compound  space group  case  theory  remark  longest Hf bond length in the first coordination shell [Å]
HfZrO4  I-4m2  at 7.5 GPa  DFT (r2SCAN)  doubtful: two programs disagree under PBEsol  2.094